DFT results

WC gives the (010) face of double perovskite Sr$_2$ScSbO$_6$ (No. 14) (8.5 Å slab) a CBM depth below vacuum of 3.47 eV.
vdW-DF-cx gives hexagonal Cs$_6$AgAuO$_2$ (No. 187) a formation enthalpy of -0.91 eV per atom.
DFT (r2SCAN) gives a neutral Si monovacancy (site 6 of 7) in rhombohedral ordered Ge$_{0.0625}$Si$_{0.9375}$ (No. 146) (32-atom simulation cell) a N(E) within ~0.4 eV of E$_F$ of 0.166 states/eV per atom.
OFR2 gives a neutral Si-on-Se antisite (site 2 of 2) in Y4SiSe3 (I4/mmm) (32-atom cell, from the pure elements) (remark: doubtful: it includes the strain energy of another functional's geometry) a defect formation enthalpy ΔH$_f$ of 1.86 eV.
DFT (r2SCAN) gives orthorhombic Sr$_2$SiO$_4$ (strontium orthosilicate) (No. 70) an electron effective mass of 0.43 mₑ.
AM05 predicts that a neutral Ge monovacancy in tetragonal La$_2$GeMoO$_8$ (No. 82) (48-atom simulation cell) has a total spin moment per cell of 3.998 μB and a max. atomic spin moment m$_s$ of 0.613 μB.
WC gives a sheet of trigonal HfNbSnS$_6$ (No. 149) (1L) a workfunction of 5.77 eV.
DFT (r2SCAN) predicts that a neutral Ag vacancy (site 5 of 7) in PtPdAg14 (Amm2) (32-atom cell, from the pure elements) has a defect formation enthalpy ΔH$_f$ of 1.12 eV.
DFT (r2SCAN) predicts that Ga substituting for Sn in SiSn (Pmna) (1 in 16) has a N(E) within ~0.4 eV of E$_F$ of 0.088 states/eV per atom.
DFT (PBEsol) gives a neutral P monovacancy in a sheet of AuPS$_2$ (32-atom simulation cell) (remark: doubtful) a CBM depth below vacuum of 5.26 eV.
SevenNet-0 (machine-learned potential) gives a neutral Cd interstitial in Cd4Zn2S3Te3 (P3m1) (36-atom cell, from the pure elements) a defect formation enthalpy ΔH$_f$ of 0.96 eV.
hybrid DFT (HSE06) predicts that the (100) face of tetragonal MgCo$_2$B$_2$ (No. 139) (6.9 Å slab) has a workfunction of 4.36 eV.
DFT (PBEsol) gives monoclinic Sc$_2$CoSiGe (No. 12) a Debye characteristic temperature from elastic data of 514.5 K.
DFT (r2SCAN) predicts that a neutral Au monovacancy (next to 6 Au, 3 In and 5 Sc) in trigonal Sc$_2$Au$_3$In (No. 164) (36-atom simulation cell) has an average nearest-neighbor outward relaxation at the defect site of -0.062 Å and a largest host-atom relaxation distance of 0.132 Å.
AM05 gives orthorhombic iron disilicide (remark: doubtful: it includes the strain energy of another functional's geometry) a formation enthalpy of -0.57 eV per atom. Experiment gives it a formation enthalpy of -19.4 kcal/mol (β-lebeauite, 298 K).
r2SCAN+D3(BJ)-ATM gives the (010) surface of YSeO3F (P21/m) (7.0 Å film) a valence band maximum below the vacuum level of 6.91 eV.
r2SCAN+rVV10 gives the (100) face of tetragonal Ni$_5$Zn$_2$As (No. 139) (7.2 Å slab) (remark: doubtful) a N(E) within ~0.2 eV of E$_F$ of 0.823 states/eV per atom.
optB88-vdW predicts that the (110) surface of FeIr2Rh (Pmm2) (8.7 Å film) (remark: not the ground state) has a total magnetic moment per atom of 0.65 μB per atom.
MS0 predicts that a neutral Sb vacancy (3-fold site) in Sr2Mg2Sb3 (P-1) (28-atom cell) has a total spin moment per cell of 1 μB and a max. atomic spin moment m$_s$ of 0.114 μB.
DFT (r2SCAN) gives a Sn atom occupying a Mg lattice site (next to 2 Ca and 10 Mg) in hexagonal CaMg$_{14}$Hf (No. 187) (substituted fraction x = 1/28) a unit-cell parameter a of 6.543 Å, a lattice parameter c of 10.23 Å, a mean dopant-site bond length (CN = 12) of 3.227 Å and a volumetric strain based on volume per atom of -0.632 %.
r2SCAN+rVV10 gives Ag substituting for Pt (next to 2 Co, 4 Fe, 2 Ni and 4 Pt) in Fe4Co2Pt5Ni5 (Amm2) (1 in 10) a N(E) within ~0.4 eV of E$_F$ of 0.561 states/eV per atom, a spin polarisation near the Fermi level of -44.73 %, a total spin moment per cell of 43.54 μB and a max. atomic spin moment m$_s$ of 3.337 μB.
vdW-DF-C09 predicts that the (11-20) face of rhombohedral Ba$_2$PI (No. 166) (9.4 Å slab) (remark: doubtful: it includes the strain energy of another functional's geometry) has a surface energy of 0.73 J m⁻².
DFT-LDA predicts that the (100) face of tetragonal U$_2$Ni$_2$Sn (No. 127) (6.7 Å slab) has a workfunction of 3.71 eV.
DFT (PBEsol) predicts that tetragonal EuCu$_2$Ga$_2$ (No. 129) has a N(E) within ~0.4 eV of E$_F$ of 1.687 states/eV per atom, a spin polarisation near the Fermi level of 68.18 % and a max. atomic spin moment m$_s$ of 6.695 μB.